1. orthorhombic Ni$_2$RhB (Cmcm, No. 63): DFT-r2SCAN K$_0$ 253 GPa
2. BiSnSe2F (P4/nmm), (113) surface: r2SCAN+rVV10 surface energy σ 0.36 J/m²
3. rhombohedral CaMg$_6$O(AsO$_4$)$_4$ (R$\bar{3}$m, No. 166): DFT-r2SCAN E$_f$ -2.20 eV atom⁻¹
4. Na2SiO3 (Cmc21), neutral O vacancy, O-rich: DFT-r2SCAN E$_{form}$ 5.97 eV